Calculated properties

crystal & space group & system & theory & remark & result & measured \\
\hline
CuAsO₂ & P1̄ & - & HSE06+D3(BJ) & doubtful: it includes the strain energy of another functional's geometry & formation energy from the elements -0.76 eV atom⁻¹ & - \\
GaAl₃P₄ & Amm2 & - & HSE06 & - & calculated maximum bandgap in the neighbourhood of the Fermi energy 2.287 eV; calculated HOMO-LUMO gap 2.287 eV & - \\
InAl₂As₃ & Cc & - & PET-OMat-S (machine-learned potential) & - & GH 33.90 GPa; modulus of elasticity (Hill average) 85.69 GPa; ν_VRH 0.264; theoretical Vickers hardness (Hv, empirical model) 5.118 GPa; vL (polycrystal) 4.959 km s⁻¹; transverse acoustic velocity vT in polycrystalline form 2.808 km s⁻¹ & - \\
(101̄0) LaRuZn surface & P6̄2m & d_slab = 12.0 Å & r²SCAN & - & DOS within ~0.2 eV of EF 0.508 states/eV per atom & - \\
RuIr₃ & Pm3̄m & point defect Fe_Ir, 1 out of 24 & GGA-PBEsol & doubtful & net spin magnetic moment per cell 1.693 μB & - \\
YZnGa₅ & P4/mmm & point defect Yᵢ (q = 0), pure-element reservoirs, 28-atom supercell & GGA-PBEsol & - & formation enthalpy -2.69 eV & - \\
(1 0 0) Co₃Pt surface & I4/mmm & d_slab = 5.4 Å & MACE-MPA-0 (machine-learned potential) & - & γ_surf 2.31 J/m^2 & - \\
TiRh & - & (001) film, about 8 Å thick & GGA-PBEsol & - & a-axis length 2.979 angstrom; unit cell dimension b 18.57 angstrom; mean NN distance 2.525 angstrom; vertical distance between the top and bottom atoms 6.557 angstrom & - \\
K3Ag3SbAs & R3m & - & LDA & - & volume per atom 26.6 A^3/atom & - \\
orthorhombic AgAlO₂ & - & - & HISS & - & calculated maximum bandgap in the neighbourhood of the Fermi energy 3.249 eV; calculated HOMO-LUMO gap 3.249 eV & band gap = 2.95 eV (orthorhombic β) \\
(1 1 0) NiAu₄Cu₅ surface & P4/mmm & d_slab = 7.9 Å & MACE-MPA-0 (machine-learned potential) & - & γ_surf 1.10 J/m^2 & - \\
cubic antiperovskite Rb₃AuO & - & point defect Hᵢ (q = 0), supercell size: 40 atoms & GGA-PBEsol & - & largest single-site spin moment (m_max) 0.089 μB & - \\
La₃Bi₂Se & - & (101̄0) surface slab, thickness: approx. 12 Å, indexing: ordered cell & GGA-PBEsol & - & vacuum work function 3.16 eV & - \\
CaPd₆In₆ & C2/m & point defect Ca_In (q = 0) (6-fold site), supercell size: 26 atoms & BEEF-vdW & - & DOS within ~0.4 eV of EF 0.469 states/eV per atom & - \\
Sc₆PtBi₂ & P31m & point defect Biᵢ (q = 0), pure-element reservoirs, 27-atom supercell & MS2 & doubtful: it includes the strain energy of another functional's geometry & formation enthalpy 1.23 eV & - \\
(1 0 0) RbICl surface & P1̄ & d_slab = 4.6 Å & HSE06 & - & calculated bandgap 3.04 eV & - \\